Calculated properties

[MACE-MPA-0 (machine-learned potential)] TaVC₂ [R3̄m], (101̄0) slab, 3.5 Å thick film: surface energy γ = 2.6 J/m²
[PET-OMat-S (machine-learned potential)] NiRuSi₂ [P4/mmm], (110) slab, 8.2 Å thick film: surface energy γ = 0.9 J/m²
[DFT (r2SCAN)] GaLiAu [F4̄3m], (110) slab, 10.6 Å thick film: surface energy γ = 0.7 J/m²
[DFT (PBE)] ordered Ge₀.₅Si₀.₅O₂ [Cc], (010) slab, 8.9 Å thick film: surface energy γ = 1.5 J/m²
[DFT (PBEsol)] RuMoRbAs₂ [I4̄m2], (100) slab, 3.9 Å thick film (remark: doubtful: it includes the strain energy of another functional's geometry): surface energy γ = 1.1 J/m²
[DFT (PBE)] TaTiN₂ [P3̄m1], (101̄0) slab, 12.7 Å thick film: surface energy γ = 1.9 J/m²
[DFT (LDA)] HfTiCN [P4/mmm], (110) slab, 6.8 Å thick film (remark: doubtful: it includes the strain energy of another functional's geometry): surface energy γ = 1.8 J/m²
[DFT (PBEsol)] cubic GeTe, (100) slab, 12.0 Å thick film: surface energy γ = 0.2 J/m²
[MACE-MPA-0 (machine-learned potential)] RuBiO₃ [R3c], (112̄0) slab, 5.8 Å thick film: surface energy γ = 0.8 J/m²
[DFT (PBE)] NiCoSi₄ [R3̄m], (112̄0) slab, 5.7 Å thick film (remark: doubtful: it includes the strain energy of another functional's geometry): surface energy γ = 1.6 J/m²
[DFT (r2SCAN)] Zr₃Si₂ [P4/mbm], (100) slab, 7.1 Å thick film (remark: doubtful: it includes the strain energy of another functional's geometry): surface energy γ = 2.3 J/m²
[DFT (PBEsol)] Al₇Ni [P6̄m2], (112̄0) slab, 4.2 Å thick film: surface energy γ = 1.3 J/m²
[DFT (r2SCAN)] Ru3Pt [Imm2], (100) surface, 8.1 Å film: surface energy γ = 3.1 J/m²
[MACE-MPA-0 (machine-learned potential)] PdPtSi₂ [Pmc2₁], (010) slab, 18.2 Å thick film: surface energy γ = 1.7 J/m²
[DFT (r2SCAN)] Ti3CoPd2Ge3 [Amm2], (110) surface, 5.3 Å film (remark: doubtful: it includes the strain energy of another functional's geometry): surface energy γ = 1.9 J/m²
[PET-OMat-S (machine-learned potential)] AlSc₂N₃ [Cmc2₁], (100) slab, 10.6 Å thick film: surface energy γ = 1.4 J/m²
[DFT (PBE)] NbAs2 [C2/m], (100) surface, 4.1 Å film (remark: doubtful: it includes the strain energy of another functional's geometry): surface energy γ = 1.0 J/m²
[DFT (PBEsol)] TiSiN2O [Cc], (010) surface, 8.7 Å film: surface energy γ = 1.6 J/m²
[DFT (r2SCAN)] C49 TiSi₂, (001) slab, 3.6 Å thick film (remark: doubtful: it includes the strain energy of another functional's geometry): surface energy γ = 1.8 J/m²
[DFT (PBE)] AlCo [R3̄m], (101̄0) slab, 4.6 Å thick film (remark: doubtful: it includes the strain energy of another functional's geometry): surface energy γ = 1.7 J/m²
[DFT (LDA)] Ni₂CoSi₆ [I4/mmm], (100) slab, 5.7 Å thick film (remark: doubtful: it includes the strain energy of another functional's geometry): surface energy γ = 1.9 J/m²
[DFT (r2SCAN)] ε-FeSi-type NiSi, (001) slab, 6.7 Å thick film: surface energy γ = 1.0 J/m²
[vdW-DF-cx] Zn₂NiPt [Pmmm], (110) slab, 6.4 Å thick film (remark: doubtful: it includes the strain energy of another functional's geometry): surface energy γ = 2.1 J/m²
[DFT (PBEsol)] Mo2SiGe [P21], (100) surface, 14.8 Å film (remark: doubtful: it includes the strain energy of another functional's geometry): surface energy γ = 2.0 J/m²